{"formula": "YCeAsO2", "sg": "I4mm, #107", "xc": "r2SCAN meta-GGA", "mean electron mass [electron masses]": 12.00}
{"formula": "Cs2TiI6O18", "sg": "R-3, #148", "xc": "r2SCAN meta-GGA", "mean electron mass [electron masses]": 7.30}